Computed values

[r²SCAN] RuCo2NiSi8 (space group P4/mmm), P = 8 GPa: DOS within ~0.4 eV of EF = 0.311 states/eV per atom